With r2SCAN, we obtain for tetragonal Na2TiWO6 in P4mm a mean Bader basin volume (Na) of 8.5 Å³, a mean Bader basin volume (Ti) of 6.9 Å³, a mean Bader basin volume (W) of 8.6 Å³ and a mean Bader basin volume (O) of 14.0 Å³. Calculations on rhombohedral Ag12Ga6Al in R-3 with r2SCAN yield a mean Bader basin volume (Ag) of 17.8 Å³, a mean Bader basin volume (Ga) of 15.9 Å³ and a mean Bader basin volume (Al) of 12.1 Å³.